First-principles data

compound; case; method; remark; quadrupole coupling C_Q of ⁷¹Ga [MHz]
a-InGaZnO4; "Ga atom (bonded to 5 O; 3.59 Å from the defect) at an O vacancy holding one H (charge +1; as H on metal; the missing O was bonded to 3 In and 1 Zn; nearest metals In at 2.1 Å, In at 2.3 Å, In at 2.4 Å, Zn at 2.4 Å and Zn at 3.0 Å)"; HSE06 on r²SCAN geometries; "such values missed their lab check; a learned potential made the glass"; -20.2